Calculations on a (001) film of La8PdSn2 (about 13 Å thick (on the ordered crystal's own axes), with Lu for the outermost La) with vdW-DF-cx yield a workfunction of 2.69 eV. Calculations on the (110) surface of Sb2OS2 (space group Cmc21) (11.1 Å film) with r²SCAN yield an ionization energy of 5.79 eV. Calculations on the (010) surface of KLi2Sb (space group Pmmn) (14.0 Å film) with r2SCAN+rVV10 (remark: doubtful: it includes the strain energy of another functional's geometry) yield an E_surf of 0.44 J m-2. Calculations on Ti substituting for Cu in chalcostibite CuSbS2 (space group Pnma) (1 in 8) with N12 (remark: doubtful) yield a total spin moment per cell of 0.111 Bohr magnetons and a maximum local spin moment of 0.070 Bohr magnetons. With r²SCAN, we obtain for a slab model of the (11-20) surface of Ca1 Ga1 Rh1 Sr1 (about 11 Å thick, orientation given in the ordered crystal's axes, with aluminum in place of the outermost gallium) a workfunction of 3.06 eV. With Stillinger-Weber (force field), we obtain for Cd4 Hg1 Se1 Te4 (space group Cm, No. 8) a minimum optical phonon frequency ω_min at the Γ point (imaginary modes negative) of 28.30 cm^-1. With r2SCAN+D3(BJ), we obtain for Zn_Al in aluminum nitride (AlN) (space group F-43m, No. 216) (on 1 of 27 sublattice sites) a substitution energy E_sub of 4.84 eV. Calculations on a Ru2 Si1 W1(110) slab (space group P4/mmm, No. 123) (t_film = 4.0 Å) with HSEsol+SOC (remark: doubtful: it includes the strain energy of another functional's geometry) yield an E_surf of 3.18 J m-2. With r2SCAN+rVV10, we obtain for C5 Si4 W1 (space group R3m, No. 160) (remark: doubtful: it includes the strain energy of another functional's geometry) a formation enthalpy of -0.09 eV per atom. Calculations on Ag4 Pt1 Ti7 (space group C2/m, No. 12) with r²SCAN (remark: doubtful) yield a total magnetic moment per atom of 0.46 μB per atom. With r2SCAN+rVV10, we obtain for a neutral Sn-on-Ti antisite in Ti6PdSn (space group Pm-3) (32-atom cell) an electronic density of states near the Fermi level (within about 0.4 eV) of 1.063 states/eV per atom. With LDA, we obtain for Li_i^{0} in Ge5 Sn1 (space group P63mc, No. 186) (48-atom host supercell, Ge-rich regime) (remark: doubtful: it includes the strain energy of another functional's geometry) a formation energy E_f of -0.37 eV. Calculations on Nb1 O4 Zr1 (space group C2/m, No. 12) with LDA (remark: doubtful: it includes the strain energy of another functional's geometry) yield a formation enthalpy of -3.22 eV per atom. With r²SCAN, we obtain for the (100) surface of TiCoGe2 (space group P4/nmm) (3.7 Å film) a workfunction of 4.61 eV. Calculations on Mo_Ti (6-fold site) in Ni1 Ti2 (space group Fd-3m, No. 227) (on 1 of 16 sublattice sites) with GGA-PBEsol yield an electronic density of states near the Fermi level (within about 0.4 eV) of 1.427 states/eV per atom. Calculations on AgBO2 (space group C2/c) with HSE06+D3 yield an average bond length from Ag to its 2 closest atoms of 2.178 Å. With r²SCAN, we obtain for V_B^{0} in manganese diboride (MnB2) (space group P6/mmm, No. 191) (periodic cell with 24 atoms) an electronic density of states near the Fermi level (within about 0.4 eV) of 0.249 states/eV per atom, a total spin moment per cell of 0.000 Bohr magnetons and a maximum local spin moment of 2.660 Bohr magnetons. Calculations on tetragonal perovskite SnTiO3 (space group P4mm, No. 99) with r²SCAN yield a unit-cell edge length a of 3.805 Å and a lattice parameter c of 4.579 Å. With WC, we obtain for the (10-11) surface of Au3Cu (space group P63/mmc) (10.1 Å film) a workfunction of 4.70 eV. With BEEF-vdW, we obtain for Sb_Sn (site 3 of 3) in Mn6 Sc1 Sn6 (space group P6/mmm, No. 191) (on 1 of 18 sublattice sites) a maximum local spin moment of 2.273 Bohr magnetons. With MACE-MPA-0 (machine-learned potential), we obtain for V_Rh^{0} (4-fold site) in Ba2 Ir1 Rh3 Sn4 (space group P-4m2, No. 115) (vs. pure elements, 30 atoms/cell) a formation energy E_f of 0.69 eV. With HSE06+D3(BJ), we obtain for Cd_Hg in F1 H1 Hg1 O1 (space group P212121, No. 19) (on 1 of 8 sublattice sites) a theoretical largest eigenvalue gap in the neighborhood of the Fermi level of 2.910 eV and a theoretical HOMO-LUMO gap of 2.910 eV. With HSE, we obtain for V_P^{0} (7-fold site) in Au1 Mg1 P1 (space group P3m1, No. 156) (periodic cell with 24 atoms) (remark: doubtful) an electronic density of states near the Fermi level (within about 0.4 eV) of 0.176 states/eV per atom. Calculations on B1 Br1 Cl4 Sc4 (space group C2/m, No. 12) with HSE yield a theoretical Eg of 0.00 eV. With r²SCAN, we obtain for an Ag1 Cu1 In2 Te4(100) slab (space group I-42m, No. 121) (t_film = 9.5 Å) a theoretical direct band gap of 0.545 eV. With r²SCAN, we obtain for Cd substituting for Ag in AgInSiSe4 (space group I-4) (12.5% Cd) a unit-cell edge length a of 5.783 Å, a lattice parameter c of 10.95 Å, a ⟨d⟩ from the doped site to its 4 NNs of 2.683 Å and a relative change in mean atomic volume of 0.323 %. Calculations on SnGe4S2Se3 (space group R3m) with r2SCAN-L (remark: doubtful: it includes the strain energy of another functional's geometry) yield a formation enthalpy of -0.22 eV per atom. With GGA-PBEsol, we obtain for Pt_Pd in In3 Pd2 (space group P-3m1, No. 164) (on 1 of 12 sublattice sites) a substitution energy E_sub of 0.02 eV. With r²SCAN, we obtain for a Ni4 Rh1(110) slab (space group I4/m, No. 87) (t_film = 4.0 Å) a workfunction of 4.17 eV. With r2SCAN+SOC, we obtain for Ag5 Pd3 (space group Cmmm, No. 65) an electronic density of states near the Fermi level (within about 0.4 eV) of 0.356 states/eV per atom. Calculations on Au2 Co1 Mn2 N1 Ni3 (space group Fmm2, No. 42) with OFR2 yield an electronic density of states near the Fermi level (within about 0.4 eV) of 0.667 states/eV per atom, a near-EF spin polarization of -18.84 % and a maximum local spin moment of 3.398 Bohr magnetons. With r2SCAN+rVV10, we obtain for a (001)-oriented surface of lead sesquioxide (Pb2O3) (space group P21/c, No. 14) (t_film = 10.8 Å) an ionization energy of 5.83 eV.